## Al_Zr point defect close to the interface of amorphous ZrO₂ on amorphous Al₂O₃, layer: amorphous ZrO₂, distance from interface 1: 4.7 Å, bonded atoms: 6 O
TASK results
remark: one site in one model; shallow levels aren't counted
stable charge with the Fermi level at the VBM of amorphous ZrO2: 1 e
stable charge with the Fermi level at the CBM of amorphous ZrO2: -1 e